Calculated properties

r2SCAN+rVV10 shifted to the HSE06 gap run on Ag5PSe4Br2 (space group Amm2, #38) finished: real part of the refractive index for E ∥ a at 589 nm = 2.89, refractive index along the b axis at 589 nm = 3.07, refractive index n in the crystallographic c direction at λ = 589 nm = 2.86